Calculated properties

| Formula | Space group | System | Theory | Directionally averaged hole effective mass (harmonic mean) [m_0] | Strain-induced change in total energy [meV atom⁻¹] | Mean biaxial stress (tension positive) [GPa] |
|---|---|---|---|---|---|---|
| ZrTiO4 | Cm | +1% biaxial strain in the (001) plane | GGA-PBEsol | 1.599 | 1.634 | 2.249 |